tetragonal BaIr₂BP (I4mm, No. 107); isotropic Eliashberg theory in r²SCAN; superconducting critical temperature T_c from the isotropic Eliashberg equations 0.0 K
cubic SrHg (Pm-3m, No. 221); isotropic Eliashberg theory in PBEsol; superconducting critical temperature T_c from the isotropic Eliashberg equations 0.0 K
tetragonal LiCa₂Si₂ (P4/mbm, No. 127); isotropic Eliashberg theory in r²SCAN; superconducting critical temperature T_c from the isotropic Eliashberg equations 0.0 K
cubic Li₂LaSb (Fm-3m, No. 225); isotropic Eliashberg theory in PBEsol; superconducting critical temperature T_c from the isotropic Eliashberg equations 0.5 K
tetragonal Y₃ScS₂ (P4mm, No. 99); isotropic Eliashberg theory in PBEsol; superconducting critical temperature T_c from the isotropic Eliashberg equations 0.2 K
Th2CN (R-3m); isotropic Eliashberg theory in PBEsol; superconducting critical temperature T_c from the isotropic Eliashberg equations 2.3 K
CuS2 (Pnnm); isotropic Eliashberg theory in PBEsol; superconducting critical temperature T_c from the isotropic Eliashberg equations 0.4 K; vs measured: CuS2 (pyrite, Pa-3): superconducting temperature 1.5 K (synthesized under high pressure)
Zr2Cu2Ga (P4/mbm); isotropic Eliashberg theory in PBEsol; superconducting critical temperature T_c from the isotropic Eliashberg equations 0.3 K
cubic ZrNb₃ (Fm-3m, No. 225); isotropic Eliashberg theory in PBEsol; superconducting critical temperature T_c from the isotropic Eliashberg equations 23.2 K; vs measured: Nb0.75Zr0.25 (alloy, bcc β, Im-3m): superconducting temperature 11 K (quenched cast alloy)
trigonal K₂MgPb₆ (P-3m1, No. 164); isotropic Eliashberg theory in PBEsol; superconducting critical temperature T_c from the isotropic Eliashberg equations 1.8 K
tetragonal TlPbSe₂ (P4/mmm, No. 123); isotropic Eliashberg theory in PBEsol; superconducting critical temperature T_c from the isotropic Eliashberg equations 7.9 K
cubic TaRu₃H (Pm-3m, No. 221); isotropic Eliashberg theory in PBEsol; superconducting critical temperature T_c from the isotropic Eliashberg equations 3.8 K
hexagonal NaIn₄Pb₃ (P-6m2, No. 187); isotropic Eliashberg theory in PBEsol; superconducting critical temperature T_c from the isotropic Eliashberg equations 5.0 K
tetragonal ThIr₃P (I4mm, No. 107); isotropic Eliashberg theory in PBEsol; superconducting critical temperature T_c from the isotropic Eliashberg equations 0.6 K
NaAgPb5 (P4/mmm); isotropic Eliashberg theory in PBEsol; superconducting critical temperature T_c from the isotropic Eliashberg equations 0.7 K
L12 ZrIr₃ (Pm-3m, No. 221); isotropic Eliashberg theory in PBEsol; superconducting critical temperature T_c from the isotropic Eliashberg equations 0.3 K